Computed values

crystal  theory  remark  spread (standard deviation) of the effective U across sites [eV]
N on O's site in amorphous In-Ga-Zn oxide (In:Ga:Zn = 2:3:1)  DD-PBE0  a learned potential made the glass; not checked against measurements, and a related check on crystals missed; a single hole may be bound too weakly  0.74